Calculated properties

PBEsol gives ScZr8 in I4/mmm a cell volume per atom of 22.3 A^3/atom. r2SCAN+D3(BJ) predicts that a boron-for-selenium substitution (B_{Se}) (site 1 of 2) in 3R-indium(II) selenide (1 of 14 replaced) has an a of 4.051 angstrom, a unit-cell edge length c of 24.56 angstrom, a doped-site bond distance d_avg, averaged over the 3 nearest neighbours of 2.231 angstrom and an atomic volume change ΔΩ/Ω0 of -1.935 %. r2SCAN gives the neutral cobalt vacancy (V_{Co}) in Al5Co2Ni3 in P4/mmm (40-atom supercell) (remark: doubtful) a density of states N(E) averaged over approximately EF ± 0.4 eV of 0.421 states/eV per atom, a spin polarization near the Fermi level of -2.12 %, a net μ_spin per cell of 3.519 μ_B and a highest spin moment of any atom of 0.830 μ_B. PBEsol predicts that GePd3Si2Ti3 in Imm2 has a median energy of optical transitions of 2.425 eV. HSE06 gives neutral antisite scandium on the yttrium sublattice (Sc_{Y}) in BBr5Sc2Y2 in C2/m (30-atom host supercell, chemical potentials taken from the elemental phases) (remark: doubtful: it includes the strain energy of another functional's geometry) an energy of formation of 0.25 eV. r2SCAN+SOC gives a tantalum-for-tin substitution (Ta_{Sn}) in Cr3Si-type Mo3Sn (1 of 8 replaced) a density of states N(E) averaged over approximately EF ± 0.4 eV of 0.582 states/eV per atom. DSH predicts that MnO6PbTe in P312 (remark: not the ground state) has a computed widest DOS gap near the Fermi level EF of 2.474 eV, a computed occupied-unoccupied gap of 2.474 eV and a highest spin moment of any atom of 3.020 μ_B. GW (G₀W₀@r2SCAN) predicts that Al3AsInP3(010) in Cm (6.0 Å thick film) has a computed smallest valence-to-conduction band gap at the same k-point of 1.794 eV. mBEEF predicts that Bi substituting for Sn (site 1 of 2) in MgGeSn2O6 in R3 (1 in 8) has a computed widest DOS gap near the Fermi level EF of 2.011 eV and a computed occupied-unoccupied gap of 0.000 eV. r2SCAN-L gives As3TeY4 in P6_3/mmc a density of states N(E) averaged over approximately EF ± 0.4 eV of 0.267 states/eV per atom. TASK predicts that CdCl6Rb2Sn in R-3 has a mh* (harmonic average over directions) of 0.790 m0. HSE03 predicts that the (100) surface of YRu2CP in Cmcm (3.7 Å film) has a computed band gap of 0.00 eV. r2SCAN predicts that InSe4Sn3(110) in P4/mmm (14.8 Å thick film) has a work function of 4.15 eV. PBEsol gives AuCa3Ge2In3 in P-62m a frequency of the lowest Γ-point optical mode (negative values denote imaginary frequencies) of 73.35 cm⁻¹. HSE06 gives InPd2RhSn2Y3 in Amm2 a computed band gap of 0.00 eV. PBEsol gives a lead-for-tin substitution (Pb_{Sn}) (6-fold site) in Ir2PdSn4 in R-3m (1 of 16 replaced) a density of states N(E) averaged over approximately EF ± 0.4 eV of 0.428 states/eV per atom.